{"formula": "Tl2HgMnBr6", "sg": "P-1", "xc": "r2SCAN+U+rVV10", "E_above_hull [meV atom⁻¹]": 50, "ρ_calc [g/cm^3]": 6.20, "ΔH_f (incl. SOC) [eV/atom]": -0.852}
{"formula": "Na3Ir2O6", "sg": "R-3", "xc": "r²SCAN", "E_above_hull [meV atom⁻¹]": 74, "cohesive energy (E_coh) [eV/atom]": 4.39, "ρ_calc [g/cm^3]": 6.33, "ΔH_f (incl. SOC) [eV/atom]": -1.264}